- B1 Cr1 Mn1 (space group #46): DFT-PBE formation energy from the elements -0.39 eV per atom
- La1 O6 Ta1 Ti1 (space group #5): DFT-PBE formation energy from the elements -3.18 eV per atom
- Hf2 La1 O6 Rb1 (space group #146): HSEsol formation energy from the elements -3.39 eV per atom
- La2 Mo1 O6 Sc1 (space group #14): DFT-r2SCAN formation energy from the elements -3.31 eV per atom
- lanthanum oxide (La2O3) (space group #167): DFT-r2SCAN formation energy from the elements -3.63 eV per atom [observed: La2O3 (A-type, P-3m1): formation enthalpy -1793.7 kJ/mol (298 K)]
- I1 Mn2 P1 (space group #164): DFT-r2SCAN formation energy from the elements -0.63 eV per atom
- U2N2S (space group P-3m1): DFT-r2SCAN formation energy from the elements -1.89 eV per atom
- Bi2 Mg1 Sr2 (space group #36): DFT-PBE formation energy from the elements -0.79 eV per atom
- Ca1 In1 Mn1 O4 (space group #4): r2SCAN+U+rVV10 formation energy from the elements -2.38 eV per atom
- Ca3 Hg1 N1 (space group #63): DFT-r2SCAN formation energy from the elements -0.71 eV per atom
- LuCoSi (space group Pnma): DFT-r2SCAN formation energy from the elements -0.71 eV per atom
- lead sulfide (PbS) (space group #11): DFT-r2SCAN formation energy from the elements -0.56 eV per atom [observed: PbS (galena, Fm-3m): formation enthalpy -100.42 kJ/mol (298 K)]
- Bi1 O8 Sb3 (space group #5): r2SCAN+rVV10 formation energy from the elements -1.59 eV per atom
- F6 U1 V1 (space group #225): r2SCANh formation energy from the elements -3.85 eV per atom
- Al2 Nb4 Si1 Ti1 (space group #140): DFT-PBE formation energy from the elements -0.41 eV per atom
- Al1 Ba1 Ge1 (space group #187): DFT-r2SCAN formation energy from the elements -0.57 eV per atom
- KVNiAs2 (space group I-4m2): DFT-PBE formation energy from the elements -0.48 eV per atom
- Ba1 O4 Si1 Sr1 (space group #156): DFT-r2SCAN formation energy from the elements -3.22 eV per atom
- Co2 Si2 Y1 (space group #139), no spin: DFT-r2SCAN formation energy from the elements -0.76 eV per atom
- I1 Mo1 Se1 (space group #216): DFT-r2SCAN formation energy from the elements -0.59 eV per atom
- Ag1 F6 Rb1 Sc1 (space group #119): r2SCAN+rVV10 formation energy from the elements -3.00 eV per atom
- rubidium tetrafluoroborate (RbBF4) (space group #85): DFT-r2SCAN formation energy from the elements -3.24 eV per atom [observed: RbBF4 (Pnma): formation enthalpy -3.247 eV/atom]
- Li1 Na1 Ni2 O4 (space group #12): r2SCAN+U formation energy from the elements -1.43 eV per atom
- H13 Li5 Ni2 (space group #156): DFT-r2SCAN formation energy from the elements -0.25 eV per atom
- Co6 Ge4 Mg1 Mn2 (space group #191): DFT-r2SCAN formation energy from the elements -0.05 eV per atom
- Hg7O6Cl2 (space group P-1): r2SCAN+D4 formation energy from the elements -0.50 eV per atom
- B3 Ca4 Li1 N6 (space group #229): DFT-r2SCAN formation energy from the elements -1.34 eV per atom
- As1 Cl2 F6 Sb1 (space group #59): r2SCAN+D4 formation energy from the elements -2.00 eV per atom
- KCu3V4O12 (space group Im-3): DFT-r2SCAN formation energy from the elements -2.00 eV per atom
- Au3 S2 Tl1 (space group #164): HSEsol formation energy from the elements -0.13 eV per atom
- Na1 O6 Ta1 Yb3 (space group #167), no spin: r2SCANh formation energy from the elements -3.05 eV per atom
- Cl3 O2 P1 (space group #2): r2SCAN+D4 formation energy from the elements -1.06 eV per atom